1. MgZrPd₂ [Cmmm], +4.5% biaxial strain parallel to (100), zero out-of-plane strain: PET-OMAD-S (machine-learned potential) (remark: doubtful: it relaxed to a cell whose proportions differ from the given one's by over 8%) energy difference ΔE with respect to the unstrained lattice 44.65 meV atom⁻¹, ⟨σ_∥⟩ (tension positive) 8.604 GPa
2. Pd₄Ag₅ [Immm], under biaxial strain of -1.5% in the (100) plane: PET-MAD-S 1.6 (machine-learned potential) energy difference ΔE with respect to the unstrained lattice 4.064 meV atom⁻¹, ⟨σ_∥⟩ (tension positive) -2.651 GPa
3. MgHf₂Pt₄Zn [R3̄m], uniaxially strained by +1.2% along [0001]: MACE-MPA-0 (machine-learned potential) energy difference ΔE with respect to the unstrained lattice 1.131 meV atom⁻¹, σ (uniaxial, tension positive) 1.682 GPa
4. AlGaN₂ [P3m1], +2.4% uniaxial deformation along [112̄0], cell otherwise fixed: MACE-MPA-0+D3(BJ) (machine-learned potential) energy difference ΔE with respect to the unstrained lattice 6.700 meV atom⁻¹, σ (uniaxial, tension positive) 8.054 GPa